According to r2SCAN meta-GGA, AgGeSiP3 (Cm) (at 600 K) has a cutoff frequency for 50% of the phonon heat transport of 39 cm^-1 and a cutoff frequency for 90% of the phonon heat transport of 144 cm^-1.